DFT results

crystal & symmetry & system & method & remark & result \\
\hline
Ba2 Lu4 O9 Sr1 & R3 & - & r2SCAN+D3(BJ) & - & static dielectric constant 21 \\
ordered Hf$_{0.5}$Ti$_{0.5}$Se$_2$ & P2$_1$ & - & MS0 & - & hole mass (harmonic mean over directions) 0.342 m_e; energy of mixing from HfSe2 and TiSe2 in the P21/c structure 10.12 meV/atom \\
Mo1 Si1 Ti1 & P-62m & - & DFT (PBEsol) & doubtful: the average over energy may be far from the value at the Fermi level itself, and can even change the other way & density of states within about 0.2 eV of the Fermi level 0.926 states/eV per atom \\
Rb2CrCl4 & I4/mmm & - & r2SCAN meta-GGA & - & formation energy -1.9 eV/atom \\
ordered Mg$_{0.5}$Zn$_{0.5}$Rh & Fm-3m & - & WC & - & density of states within about 0.2 eV of the Fermi level 0.792 states/eV per atom; mean Fermi velocity 4.728 10⁵ m/s \\
3R-MoTe$_2$ & - & - & PBEsol on HSE06 bands with spin–orbit coupling & doubtful & electron mobility at 300 K (mean over directions) 89.24 cm²/(V s); electron mobility at 300 K (in the basal plane) 83.41 cm²/(V s); electron mobility at 300 K (along c) 100.9 cm²/(V s); electron mobility at 300 K (in the strained plane, on average) 83.41 cm²/(V s); electron mobility at 300 K (normal to the strained plane) 100.9 cm²/(V s); hole mobility at 300 K (along c) 23.22 cm²/(V s) \\
B2 Cd1 Ge1 O6 & R-3 & - & G0W0+BSE & - & refractive index at 589 nm with excitons 1.854 \\
ZnIn2TiO6 & R3 & -3% uniaxial strain along [0001] & r2SCAN meta-GGA & - & mean transverse strain 0.571 % \\
KTlS & P3m1 & - & N12 & - & formation energy -0.6 eV/atom \\
tetragonal scheelite BiVO4 & I41/a & -1% uniaxial strain along [001] & r2SCAN+D3(BJ) & - & theoretical band gap 2.4 eV \\
Pt3 Rh1 & Pm-3m & - & r2SCAN+SOC & - & density of states within about 0.2 eV of the Fermi level 1.558 states/eV per atom \\
B2 Ge1 Se4 & I422 & - & DFT-LDA & - & mean electron effective mass 0.20 m_e \\
Mo1 N2 & P6$_3$/mmc & under uniaxial strain of -2.4% in the [11-20] direction & r2SCAN+rVV10 & - & energy relative to the unstrained cell 8.715 meV/atom; uniaxial stress, positive in tension -12.29 GPa \\
LaCoPt2Al2 & Cccm & - & PBEsol+DMFT & - & largest lasting moment of a d shell in the paramagnet 0.177 μB; largest instantaneous moment of a d shell 1.421 μB; mass enhancement of the quasiparticles 1.249 \\
FeCuC5N6O & I4mm & -2.4% biaxial strain in the (001) plane & r2SCAN meta-GGA & without LO-TO splitting & highest zone-center phonon frequency 2334 cm-1 \\
HgZnSTe & R3m & - & MACE-MPA-0 (machine-learned potential) & - & formation energy -0.3 eV/atom \\
La3 O1 Sn1 & Pm-3m & (001) in-plane biaxial strain of +0.8% & r2SCAN meta-GGA & - & volume 26 Å³/atom \\
Ir1 P1 Te1 & P2$_1$3 & - & DFT (PBEsol) & - & volume 18 Å³/atom \\
Ge2 La1 Ni8 Y1 & Immm & - & r2SCAN meta-GGA & - & density of states within about 0.4 eV of the Fermi level 0.634 states/eV per atom; highest zone-centre vibration of the computed cell 297.4 cm⁻¹; energy of mixing from LaNi4Ge and YNi4Ge in the Cmmm structure 1.135 meV/atom \\
KIrS2 & R3m & - & DFT (PBEsol) & - & theoretical band gap 1.1 eV \\
BaTe & Pm-3m & -1% biaxial strain in the (001) plane & PET-OMAD-S (machine-learned potential) & - & energy relative to the unstrained cell 2.010 meV/atom; mean in-plane stress, positive in tension -0.889 GPa \\
Co1 S1 & P6$_3$/mmc & in the unit cell of TaS & DFT (PBEsol) & without LO-TO splitting & highest zone-center phonon frequency 142 cm-1 \\
D022-TiGa3 & I4/mmm & - & DFT (PBEsol) & - & formation energy -0.4 eV/atom \\
WRuSiGe3 & Amm2 & - & r2SCAN meta-GGA & - & density 10.06 g/cm³; mean distance to the nearest neighbour 2.633 Å; lattice constant a 4.645 Å; lattice constant b 4.638 Å; lattice constant c 8.135 Å; mean distance from the Ru site to its 10 nearest neighbours 2.692 Å \\
Ba2GeO4 & Fddd & on the lattice of Ba2SiO4 & r2SCAN meta-GGA & - & theoretical smallest direct gap 4.579 eV \\
Cl1 O3 Tl1 & R3m & - & HSE06 hybrid DFT & doubtful: it relaxed to a cell whose proportions differ from the given one's by over 8% & theoretical band gap 5.6 eV \\
Au1 Ba1 Cd2 Zn1 & I4mm & - & vdW-DF-cx & - & theoretical band gap 0.0 eV \\
Ag2 Hg1 Pb1 S2 Se1 Te1 & P1 & - & r2SCAN meta-GGA & - & lowest optical phonon at the zone centre (negative if imaginary) 21.32 cm⁻¹ \\
As1 Bi1 Cs2 Li1 Na3 & Pm & - & DFT-LDA & - & lowest optical phonon at the zone centre (negative if imaginary) 30.06 cm⁻¹ \\
ordered Ga$_{0.8}$In$_{0.2}$ & C2/m & - & DFT (PBEsol) & - & formation energy 0.0 eV/atom \\
P4 Pd2 Sr1 & I4/mmm & - & PET-OMat-S (machine-learned potential) & - & shear modulus (Hill average) 36.59 GPa; Young's modulus (Hill average) 97.05 GPa; elastic constant C11 159.2 GPa; elastic constant C12 49.78 GPa; elastic constant C13 70.80 GPa; elastic constant C33 136.3 GPa \\
Ir1 Sb1 Te1 & P2$_1$3 & - & HSE06 hybrid DFT & - & theoretical band gap 1.2 eV \\